Computed values

NO adsorbed on Ru(0001) precovered with 1.3 hfac per nm², 1.59 nm² cell, hfac: hexafluoroacetylacetonate by optB88-vdW//rev-vdW-DF2 (remark: the same calculation in rev-vdW-DF2 missed its lab check on clean surfaces; the clean surface's cell may differ in width) -> change in adsorption energy from the clean surface (positive if weaker) -0.06 eV
aqueous deprotonation reaction [Pd(C$_2$H$_3$O$_2$)(H$_2$O)$_3$]⁺ → [Pd(C$_2$H$_3$O$_2$)(OH)(H$_2$O)$_2$] + H⁺, ligand, in any protonation state: acetate by PBE0-D3(BJ)/SMD//B3LYP-D4 with 12 explicit outer waters (remark: the same calculation in ωB97M-V/SMD missed its lab check; the method's mean absolute error on like measurements is 2.2 log units) -> pKa at 25 °C 4.3
aqueous etch step in which the Si-O bond of the Ga-silicate cluster SiF$_3$-OGa(OH)$_2$(H$_2$O) is acid-hydrolyzed with H$_3$O⁺, 1 M etchant, 3 more waters treated explicitly, associative channel by LC-ωPBE-D3(BJ)/SMD//B3LYP-D4 (remark: this method missed its lab check; the metal has fewer neighbors than in many solids, so may react far more easily than its film; the metal may hold too few waters; forms with a further bridge, which can be much lower, were left out) -> Gibbs energy barrier at 25 °C (largest rise from the reactants or any minimum reached first) 40.6 kJ/mol, log10 of the Eyring rate per bond in s⁻¹ (25 °C, 1 mol/L of etchant) 5.7
bare (0001)-oriented cobalt surface, C atom (in CH3; bonded to 3 H, and to 3 Co of the surface) of the adsorbed product of the step InMe3 → InMe2* + Me*, adsorption density 1.19 nm⁻² by RPBE ΔSCF on r2SCAN+rVV10 geometries (remark: its lab check passed, but had no case like this; the product may have lower forms) -> core-level C 1s binding energy (from the Fermi level, calibrated to one measured line) 283.86 eV
corundum (Al$_2$O$_3$), Mo on the Al site, overall spin moment 1 μB when the defect charge is -2, 0 μB when it is -3 by HISS (remark: such values missed their lab check) -> vertical photoionization energy (electron release from charge -3) 1.80 eV, vertical emission energy if radiative (hole capture at charge -3) 7.64 eV
gaseous Ni(dmae)2⁺, doublet, cation of: bis(2-dimethylaminoethoxo)nickel by ωB97X-D3(BJ) -> Hirshfeld charge on the Ni atom 0.37 e, Hirshfeld charge on each 2-dimethylaminoethoxo ligand 0.32 e, Hirshfeld spin population on the Ni atom 0.70, Hirshfeld spin population on each 2-dimethylaminoethoxo ligand 0.15
bare InP(110), etch step *InCl2 + Cl2(g) → *InCl2-Cl + Cl (on 1 P), where Cl is shared with In (Cl2 splitting its Cl-Cl bond; once the site has reacted with 2 Cl2), 1.47 nm² cell by rev-vdW-DF2//r2SCAN+rVV10 (remark: not checked against measurements; a barrierless path may exist; a higher saddle may lie on the way; a lower path may exist; the reference surface relaxed to a lower form; the saddle covers only a later part of the step) -> activation barrier (from the start of the path) 0.81 eV, transition-state energy (relative to the separated reactants) -2.41 eV
bare (111)-oriented rhodium surface, ordered monolayer of the amine C10H6F17N (R-NH2 → RNH2*, R = 1H,1H,2H,2H-perfluorodecyl), grafting density 2.68 molecules/nm², 1 per simulation cell by BEEF-vdW on rev-vdW-DF2 geometries (remark: this kind of calculation missed its lab check; such changes were mostly too negative) -> change in work function on coating -1.32 eV
zincblende CdS (F$\bar{4}$3m, cubic), vanadium on the Cd site by HSE06 -> distance from the V atom to its nearest neighbour, S (charge +1) 2.36 Å, displacement of the V atom from the lattice site (charge +1) 0.03 Å, distance from the V atom to its nearest neighbour, S (charge 0) 2.46 Å, displacement of the V atom from the lattice site (charge 0) 0.09 Å
gas-phase dissociative ionization e⁻ + Se(NMe2)(OH) → Se(OH) + NMe2⁺ (rearranged) + 2 e⁻ by r2SCAN-D4//ωB97X-D3(BJ) (remark: not checked against measurements) -> thermochemical threshold energy at 0 K 8.06 eV
cubic TiC (Fm$\bar{3}$m, cubic), Nb on the Ti site by r2SCAN -> Bader charge of Nb 1.94 e, magnetic moment of Nb 0 μB, relaxation volume 2.4 Å³, shortest Nb-C distance 2.18 Å
hexagonal Ti$_2$AlN (P6$_3$/mmc, hexagonal), Nb interstitial migration by r2SCAN (remark: not checked against measurements) -> migration barrier (within the (001) plane) 0.66 eV, solution energy at the highest saddle (against bulk Nb) 3.82 eV
bare Ir(111), F atom (bonded to C; one of 6 alike) of intact adsorbed hexafluoroacetylacetone (enol), coverage 0.98 per nm² by RPBE ΔSCF on r2SCAN+rVV10 geometries (remark: not checked against measurements) -> core-level F 1s binding-energy shift (relative to F bonded to C in gaseous Hhfac, a mean over 6 such atoms, after adding the adsorbate-free surface's work function) -2.04 eV
orthorhombic TiSi$_2$ (Cmcm, orthorhombic), free-standing 4.96 nm thick (010) film, 36-atomic-layer slab, both surfaces Si-terminated, unrelaxed spacing of 1.99 Å to the subsurface Ti layer, T = 300 K, transport along [100] by r2SCAN (remark: not checked against measurements) -> ballistic conductance per width (Fermi level shifted by -0.2 eV) 26.4 G₀/nm, ballistic conductance per width (Fermi level shifted by -0.1 eV) 25.4 G₀/nm, ballistic conductance per width (Fermi level shifted by +0.1 eV) 21.8 G₀/nm, ballistic conductance per width (Fermi level shifted by +0.2 eV) 21.4 G₀/nm
amorphous 5:1:6 indium-gallium-zinc oxide, Zn atom (bonded to 4 O; to 5 O without the defect; 2.79 Å from the defect) at an O vacancy (charge +2; the missing O was bonded to 1 In and 2 Zn; nearest metals In at 2.2 Å, Zn at 2.7 Å, Zn at 2.8 Å, Zn at 2.8 Å and Zn at 3.0 Å) by HSE06 on r2SCAN geometries (remark: such values missed their lab check; a learned potential made the glass; includes a lasting rearrangement of the glass; the sign means little, as η is near 1) -> quadrupole coupling C_Q of ⁶⁷Zn -28.2 MHz
monoclinic HfO2 (P21/c), Nb on Hf's site next to a vacancy of O, charge -1, spin 1, on the O site with 4 Hf at a mean 2.20 Å, about C1 symmetry, nucleus: Nb with 6 O at 2.12 to 2.26 Å, part of the defect and with the most spin by HSE06 (remark: not checked against measurements) -> quadrupole coupling eQVzz/h of ⁹³Nb -29.1 MHz, field-gradient asymmetry η 0.89
wurtzite ZnO, In on the Zn site next to Na on the Zn site, charge 0, Cs symmetry, local vibrational mode: the only one, in a phonon gap by r2SCAN -> share of the mode's kinetic energy (on the defect's Na) 0.30, share of the mode's kinetic energy (on a nearby Zn, the highest in share of 5 such) 0.10, share of the mode's kinetic energy (on a nearby Zn, the 2nd highest in share of 5 such) 0.09, share of the mode's kinetic energy (on a nearby Zn, the 3rd highest in share of 5 such) 0.08, share of the mode's kinetic energy (on a nearby Zn, the 4th highest in share of 5 such) 0.07, share of the mode's kinetic energy (on a nearby Zn, the 5th highest in share of 5 such) 0.07
[Mg(C$_5$H$_7$O$_2$)(OH)(H$_2$O)$_3$] (solvent: water), octahedral, singlet, ligand bound by 2 carbonyl O; ligand, in any protonation state: acetylacetonate by ωB97M-V/SMD//B3LYP-D4 with no outer waters -> lowest Wiberg bond order from Mg to the ligand's carbonyl O 0.10, highest Wiberg bond order from Mg to the ligand's carbonyl O 0.11, Wiberg bond order from Mg to hydroxide 0.14, Wiberg bond order from Mg to water 0.08
Pd at the Σ11 (332)[1-10] symmetric tilt grain boundary in bcc Mo, substituting for Mo 3.8 Å from the boundary plane, one solute atom per 0.93 nm² by r2SCAN (remark: this method missed its lab check) -> segregation energy from a substitutional site in bulk Mo (negative if bound) -0.38 eV
interstitial-type O defect near the boundary of non-crystalline HfO$_2$ on non-crystalline Al$_2$O$_3$, depth 1.5 Å from interface 1 into amorphous Al$_2$O$_3$, bonded to 2 O (charge +2), to 2 Al + 1 Hf (charge -2), E$_F$ at VBM(a-HfO$_2$), relative to gas-phase O$_2$ molecules by HSE06 (remark: one site in one model; not converged with the cell's size; not checked against measurements) -> formation energy (charge -1) 3.08 eV, formation energy (charge -2) 4.34 eV
OH-terminated α-cristobalite SiO$_2$(101) bearing 4.9 single Si–OH groups per square nanometer, Ni atom (in C5H5Ni; bonded to 5 C, and to O of the surface) of the adsorbed product of the step O-H* + NiCp2 → O-Ni(C5H5)* + CpH, adsorption density 0.61 nm⁻² by HSE06 ΔSCF on r2SCAN+rVV10 geometries (remark: its lab check passed, but had no case like this; its calibration, in a metal, may not carry over; the product may have lower forms; less sure, as electrons probably drifted into a level that the hole pulls down; about the mean of a spin-split line; functionals disagree widely; less sure for a transition metal in a compound) -> core-level Ni 2p3/2 binding energy (from the vacuum level of the adsorbate-free surface, calibrated to one measured line) 861.60 eV
wurtzite-type ZnO with beryllium substituted on 8.33% of the cation sites, (0001) film, +3% biaxial strain, Zn$_{44}$Be$_4$O$_{48}$ SQS cell, homogeneous polarization switching via the h-BN-like structure by PBEsol (remark: the same calculation in r2SCAN+rVV10 missed its lab check; real films switch at far lower fields) -> intrinsic coercive field from the path's steepest slope (forward) 18.4 MV/cm, intrinsic coercive field from the path's steepest slope (backward) 18.3 MV/cm
amorphous Ga-Zn oxide (Ga:Zn = 1:1), Zn atom (bonded to 4 O; 2.93 Å from the defect) at interstitial H (charge -1; as a hydroxyl; nearest metals Zn at 2.5 Å, Ga at 2.6 Å, Ga at 2.6 Å, Zn at 2.7 Å and Zn at 2.9 Å) by LAK on r2SCAN geometries (remark: such values missed their lab check; a learned potential made the glass; metals trap two of the electrons) -> quadrupole coupling C_Q of ⁶⁷Zn -20.3 MHz
Ga$_2$O$_3$ with an amorphous structure, reaction Ga-O + H2 → Ga-H + H-O of one molecule with one Ga-O bond, one bond chosen as representative, 1.92 Å long, coordination 5 O at the attacked Ga and 3 Ga at the leaving O, angles to the bond at that O 113° and 115° by PBE0-D3(BJ) on r2SCAN+rVV10 geometries (remark: a learned potential made the glass; reducing the cations instead may be far more favourable; a higher saddle may lie on the way) -> calculated gap of the cell at Γ (at the transition state) 4.21 eV
H-terminated Si(110) (apart from the reaction site), band of the Si-H stretch of SiH bonded to three Si (4 modes per cell) beside the reacting site before the step SiCl4(g) → SiCl3* + Cl* (at two bonded surface atoms (bare Si and bare Si)), slab model with a cell area of 1.3 nm² by PBEsol -> mean length of the stretching bonds 1.509 Å
gaseous ZnH(OH), name: hydrido(hydroxo)zinc by binary-encounter-Bethe (BEB) theory on G0W0 levels//ωB97X-D3(BJ) (remark: not checked against measurements) -> total electron-impact ionization cross section at 100 eV 5.51 Å², total electron-impact ionization cross section at 200 eV 4.98 Å², total electron-impact ionization cross section at 500 eV 3.40 Å², total electron-impact ionization cross section at 1000 eV 2.23 Å²
gaseous TiCl3(dmp), name: trichloro(3-dimethylaminopropyl)titanium by G0W0@ωB97X-D3(BJ)//ωB97X-D3(BJ) (remark: not checked against measurements) -> binding energy of occupied level 13 (counted from the highest, with levels of like energy grouped) 15.0 eV, binding energy of occupied level 14 (counted from the highest, with levels of like energy grouped) 15.9 eV, binding energy of occupied level 15 (counted from the highest, with levels of like energy grouped) 16.4 eV, binding energy of occupied level 16 (counted from the highest, with levels of like energy grouped) 17.4 eV, binding energy of occupied level 17 (counted from the highest, with levels of like energy grouped) 19.5 eV, binding energy of occupied level 18 (counted from the highest, with levels of like energy grouped) 21.0 eV
amorphous 1:2:1 indium-gallium-zinc oxide, O atom (bonded to 2 Ga and 1 Zn; 2.74 Å from the defect) at an O vacancy holding one H (charge -1; as H on metal; the missing O was bonded to 1 In and 2 Zn; nearest metals Zn at 1.7 Å, Zn at 1.9 Å, In at 2.3 Å, Ga at 3.3 Å and Ga at 3.7 Å) by HSE06 on r2SCAN geometries (remark: such values missed their lab check; a learned potential made the glass; metals trap two of the electrons, and in HSE06 such forms are almost never as stable as charge +1) -> quadrupole coupling C_Q of ¹⁷O 4.15 MHz
aqueous half-reaction [WOF(OH)3]⁻ + H2O + e⁻ ⇌ [WF(OH)5]²⁻ by PBE0-D3(BJ)/SMD//B3LYP-D4 with 12 explicit outer waters (remark: the method's mean absolute error on like measurements is 0.19 V) -> standard reduction potential vs SHE -1.43 V
zinc-blende GaAs (F-43m), S on As's site next to a vacancy of Ga, net spin 2 μB at charge 0 and 1 μB at charge -1 by r2SCAN (remark: the spin is unsure; depends on the cell's size; this method missed its lab check) -> transition level above valence band (0/-1) 0.05 eV, transition level below conduction band (0/-1) 0.91 eV
wurtzite AlN (P63mc), Hf on Al's site next to a vacancy of N, net spin 1 μB at charge -1 and 0 μB at charge -2 by HSE06 (remark: such barriers missed their lab check, and real ones can be far lower) -> classical capture barrier from the configuration-coordinate curves (electron capture at charge -1) 0.01 eV, Marcus capture barrier (electron capture at charge -1) 0.01 eV
3C-SiC (F-43m), Mg on C's site, charge +1, 1 unpaired electron, Mg relaxed off the site, like an interstitial beside a vacancy, no free-carrier scattering, 1e20 defects/cm³ by r2SCAN + T-matrix and Boltzmann transport (remark: this method missed its lab check on dopants that give free carriers; leaves out scattering by the defect's spin or reorientation; may not be converged in the phonon mesh; rough, as its electronic state depends on the k-points) -> lattice thermal conductivity at 300 K (with only the defect's mass change) 452 W/(m K)